Simulation summary

compound & case & functional & remark & s-orbital spin population in the atom's PAW sphere [electrons] & p component of the local spin magnetization in the PAW sphere [electrons] & d contribution to the atomic spin moment inside the PAW sphere [electrons] \\
\hline
a-InGaZnO₄ at a low density of 5.24 g/cm³ & Zn atom (neighbours O at 1.95, 1.96 and 1.97 Å; nearest metal Zn at 2.79 Å; 2.14 Å from the defect) at an O vacancy with one H 3.8 Å away (charge 0; as H on metal; the missing O was bonded to 1 In and 2 Zn; the metals nearest to the vacant site are Zn at 1.8 Å, In at 1.9 Å, Zn at 2.1 Å, Zn at 2.5 Å and Zn at 3.2 Å) & DFT (r2SCAN) & a learned potential made the glass; this form is never the stable one in HSE06 & 0.008 & 0.016 & 0.012 \\
amorphous phase of In-Ga-Zn-O with 1:4:1 cation stoichiometry & Zn atom (neighbours O at 1.95, 1.97, 2.03 and 2.07 Å; nearest metal Zn at 2.93 Å; 5.41 Å from the defect) at an O vacancy holding one H (charge 0; as H on metal; the missing O was bonded to 1 In and 2 Ga; nearest metals Ga at 1.7 Å, In at 2.2 Å, Ga at 2.9 Å, Ga at 3.2 Å and Ga at 3.6 Å) & HSE06 on r2SCAN geometries & a learned potential made the glass; it may ionize in a larger cell; this form is never the stable one in HSE06 & 0.007 & 0.006 & 0.006 \\